ordered Ge$_{0.5}$Sn$_{2.5}$N$_{4}$ in F-43m, #216 by PET-OMAD-S (machine-learned potential) -> lowest optical-branch frequency at the BZ center (negative for an imaginary mode) 94.52 cm-1
Cs2UO4 in I4/mmm, +1.5% biaxial strain in the (001) plane by r2SCAN+D3(BJ) -> lowest optical-branch frequency at the BZ center (negative for an imaginary mode) 67.47 cm-1, average ε$_{∞}$ 3.814, long-wavelength refractive index n$_{∞}$ averaged over polarisation directions 1.953, birefringence (n$_{e}$ − n$_{o}$) -0.212
AlTiPt$_{6}$ in P4/mmm, #123 by PET-MAD-S 1.6 (machine-learned potential) -> lowest optical-branch frequency at the BZ center (negative for an imaginary mode) 73.52 cm-1
CuGa2Te4 in I-42m, started as Fmm2 by PBEsol -> lowest optical-branch frequency at the BZ center (negative for an imaginary mode) 57.67 cm-1
Fe$_{3}$Pt$_{2}$Ni$_{5}$ in P3m1, #156 by MACE-MPA-0 (machine-learned potential) -> lowest optical-branch frequency at the BZ center (negative for an imaginary mode) 29.22 cm-1
ordered SrHg$_{1.5}$Zn$_{0.5}$Ga$_{2}$ in P-4m2, #115 by r²SCAN -> lowest optical-branch frequency at the BZ center (negative for an imaginary mode) 24.19 cm-1
MgZnSSe in R3m by PBEsol -> lowest optical-branch frequency at the BZ center (negative for an imaginary mode) 66.59 cm-1
CdAl$_{8}$ in I4/mmm, #139 by PET-MAD-S 1.6 (machine-learned potential) -> lowest optical-branch frequency at the BZ center (negative for an imaginary mode) 92.41 cm-1
Mg3TaSe4 in Cmmm by MACE-MPA-0 (machine-learned potential) -> lowest optical-branch frequency at the BZ center (negative for an imaginary mode) 29.54 cm-1
Nb$_{2}$MoAl in Fm-3m, #225 by HSE06 -> lowest optical-branch frequency at the BZ center (negative for an imaginary mode) 97.64 cm-1
TiMoVO$_{6}$ in P-31c, #163 by MACE-MPA-0 (machine-learned potential) -> lowest optical-branch frequency at the BZ center (negative for an imaginary mode) 71.79 cm-1
NbRu$_{2}$Fe in P4/mmm, #123 by rVV10 -> lowest optical-branch frequency at the BZ center (negative for an imaginary mode) 130.9 cm-1
Co$_{5}$Al in P4/mmm, #123 by PET-OMat-S (machine-learned potential) -> lowest optical-branch frequency at the BZ center (negative for an imaginary mode) 129.6 cm-1
BaScGeF in P4/nmm, #129 by SevenNet-0 (machine-learned potential) -> lowest optical-branch frequency at the BZ center (negative for an imaginary mode) 60.30 cm-1
Ru2CoSn in F-43m by PET-OMat-S (machine-learned potential) -> lowest optical-branch frequency at the BZ center (negative for an imaginary mode) 147.5 cm-1
TiWCo$_{5}$NiAl$_{4}$ in Pmmm, #47 by MACE-MPA-0 (machine-learned potential) -> lowest optical-branch frequency at the BZ center (negative for an imaginary mode) 25.47 cm-1